First-principles data

gas-phase dissociation YCl3(thf)⁺ → YCl2(thf) + Cl⁺, thf: tetrahydrofuran
functional: ωB97M-V//ωB97X-D3(BJ)
remark: not checked against measurements
dissociation energy at 0 K: 9.02 eV

Ge(111) whose top-layer Ge atoms each carry one Br, etch step (*Ge)3GeBr + H2O(g) + H2O(g) → (*Ge)3Ge(OH) + HBr(g) + H2O(g) (H2O replacing Br, with a second H2O as the proton's relay), 1.25 nm² surface cell
functional: rev-vdW-DF2//r2SCAN+rVV10
remark: not checked against measurements
total co-adsorption energy of the two molecules in the initial state, negative for binding: -0.47 eV
energy of reaction between the separated reactants and the separated products: 0.66 eV
reaction energy to the adsorbed products, referenced to the separated reactants, excluding desorption: -0.07 eV
E_des of both gaseous products: 0.73 eV

bare RuO2(110), ordered monolayer of the alcohol C4H10O (R-OH → RO* + H*, R = butyl, H* on a surface anion), 5.1 molecules per nm², 2 per cell
functional: rev-vdW-DF2
remark: r2SCAN+rVV10's magnetism here may be an artefact; protons moved, so the layer isn't quite the equation's product; without spin, though the layer may be magnetic
count of tail torsion angles in the gauche state: 0 per cell
⟨N_bonds⟩ (molecule–surface): 1 per molecule
mean d(O_mol–Ru_surf): 2.09 Å

hexafluoroacetylacetone in its enol form on the clean titanium (0001) surface, non-dissociative adsorption, θ = 0.84 nm⁻²
functional: r2SCAN+rVV10
remark: the slab's magnetism is unchecked; the slab's magnetism is probably much exaggerated; at best metastable, as a reacted form is lower in r2SCAN+rVV10
shortest C-Ti bond length between adsorbate and surface: 2.28 Å
shortest O-Ti bond length between adsorbate and surface: 2.06 Å
largest change in carbon-oxygen bond length on adsorption: 0.214 Å
largest C-C bond length change, adsorbed minus free molecule: 0.150 Å
largest change in oxygen-hydrogen bond length on adsorption: -0.033 Å